First-principles data

homogeneous gas-phase protolytic reaction between SiCl₂(NH₂)₂ and NH₃ producing SiCl(NH₂)₃ and HCl / r²SCAN-D4//ωB97X-D3(BJ) / ΔH_rxn at 298 K 35.2 kJ/mol
gas-phase CpH elimination InCp + HBr → InBr + HCp / PBE0-D3(BJ)//ωB97X-D3(BJ) / ΔH_rxn at 298 K -44.0 kJ/mol
vapor-phase conversion of IrH(CO)₃ into IrH₂(CH₃)(CO)₃ via CH₄ oxidative addition / ωB97M-V//ωB97X-D3(BJ) (remark: this method missed its lab check on transition metals' reaction enthalpies) / ΔH_rxn at 298 K -1.8 kJ/mol / Δ_rG(100 °C, 1 bar) 51.2 kJ/mol / Δ_rG(200 °C, 1 bar) 65.8 kJ/mol / Δ_rG(300 °C, 1 bar) 80.2 kJ/mol / Δ_rG(400 °C, 1 bar) 94.5 kJ/mol
gas-phase oxidative addition Pt(CH3)2(cod) + SiH2Cl2 → Pt(SiH2Cl)(CH3)2(cod)Cl, cod: 1,5-cyclooctadiene / ωB97M-V//ωB97X-D3(BJ) (remark: this method missed its lab check on transition metals' reaction enthalpies) / ΔH_rxn at 298 K 17.7 kJ/mol / Δ_rG(100 °C, 1 bar) 85.5 kJ/mol / Δ_rG(200 °C, 1 bar) 104.3 kJ/mol / Δ_rG(300 °C, 1 bar) 123.0 kJ/mol / Δ_rG(400 °C, 1 bar) 141.7 kJ/mol
gas-phase protolysis Al(CH3CH(CH3)O)(CH3)2 + CH3C(O)OH → Al(CH3CH(CH3)O)(CH3C(O)O)(CH3) + CH4 / CCSD(T)//ωB97X-D3(BJ) / ΔH_rxn at 298 K -215.5 kJ/mol
homogeneous gas-phase protolytic reaction between TaBr₅ and H₂O₂ producing Ta(OOH)Br₄ and HBr / CCSD(T)//ωB97X-D3(BJ) (remark: the same calculation in ωB97M-V missed its lab check on transition metals' reaction enthalpies) / ΔH_rxn at 298 K -27.9 kJ/mol
reaction CuI(g) + SiHCl₃(g) → Cu(SiCl₃)(g) + HI(g) / CCSD(T)//ωB97X-D3(BJ) (remark: not checked against measurements) / ΔH_rxn at 298 K 95.5 kJ/mol
the gas-phase silylation InF3 + SiH2Cl2 → In(SiHCl2)F2 + HF / r²SCAN-D4//ωB97X-D3(BJ) (remark: not checked against measurements) / ΔH_rxn at 298 K -2.5 kJ/mol